| Formula | Symmetry | System | Theory | Remark | E_surf [J/m²] | measured |
|---|---|---|---|---|---|---|
| Ge-III(102) surface | - | - | r2SCAN meta-GGA | may be polar | 0.9 | Ge (Fd-3m): surface energy 1.06 J/m² ({111} implied) |
| ScKr2F7(110) surface | P4mm, No. 99 | - | r2SCAN meta-GGA | - | 0.2 | - |
| TcAs4 | P-1 | (01-1) surface | r2SCAN meta-GGA | - | 0.8 | - |
| LiH(110) surface | F-43m, No. 216 | - | r²SCAN+rVV10 | - | 0.6 | - |